Simulation summary

The etch step (*O)3SiBr + HF(g) + H2O(g) → (*O)3SiF + HBr(g) + H2O(g) (HF replacing Br, with H2O as the proton's relay) on hydroxylated (101) face of α-cristobalite (SiO2) bearing 4.9 Q³ silanols per nm² (1.63 nm² supercell) was studied in r2SCAN+rVV10 (remark: not checked against measurements), where its total adsorption energy of the two co-adsorbed reactants (negative for exothermic adsorption) equals -1.40 eV, its ΔE_rxn with reactants and products at infinite separation equals -0.59 eV, its energy change on forming the adsorbed products from the separated reactants equals -1.53 eV and its ΔE for desorbing both volatile reaction products equals 0.93 eV.